CaYCuSe<sub>3</sub> (Cmcm, No. 63) / Hartree-Fock+SOC / calculated band gap E<sub>g</sub>: 7.69 eV
Ca<sub>2</sub>SnS<sub>4</sub> (Pbam, No. 55) / vdW-DF-cx / formation energy: -1.57 eV/atom
Ga<sub>5</sub>P<sub>3</sub>As<sub>2</sub> (Cm, No. 8), under 1 GPa pressure / r2SCAN / minimum optical phonon frequency ω<sub>min</sub> at the Γ point (imaginary modes negative): 76.63 cm⁻¹
LuTiNO<sub>2</sub> (I2<sub>1</sub>2<sub>1</sub>2<sub>1</sub>, No. 24) / SCAN0 / calculated smallest direct gap: 3.769 eV
Hf<sub>4</sub>PtPd (P4/mmm, No. 123) / PET-MAD-S 1.6 (machine-learned potential) (remark: without LO-TO splitting) / highest Γ-point phonon frequency: 165 cm⁻¹
Ga4AlP3As2 (R3m) / r2SCAN (remark: doubtful) / m<sub>e</sub>*: 0.20 mₑ
RuCu<sub>2</sub> (P-3m1, No. 164) / rSCAN / formation energy: 0.20 eV/atom
RbKHgP (P63mc), on the lattice of RbKNaP / HSE06 / calculated band gap E<sub>g</sub>: 0.00 eV
Hf<sub>6</sub>Al<sub>3</sub>CN<sub>2</sub> (C2/m, No. 12) / HSE06 / atomic volume: 16.0 Å3/atom
Cr<sub>2</sub>InB<sub>2</sub> (Cmmm, No. 65), +1.5% axial strain in the [010] direction / SevenNet-l3i5 (machine-learned potential) (remark: without LO-TO splitting) / highest Γ-point phonon frequency: 963 cm⁻¹
Ni<sub>2</sub>CuAl (I4/mmm, No. 139), (001) biaxial strain, ε = -1% / PBEsol+DMFT / maximum long-time d-shell magnetic moment in the paramagnetic phase: 0.029 μB / largest equal-time local magnetic moment of any d shell: 0.957 μB / quasi-particle mass in units of the bare band mass: 1.224
Pb<sub>2</sub>VO<sub>4</sub> (I4/mmm, No. 139) / r2SCAN / average DOS within approximately ±0.2 eV of the Fermi level: 0.228 states/eV per atom / spin polarization near E<sub>F</sub>: 99.75 % / maximum site-projected spin moment: 0.916 μB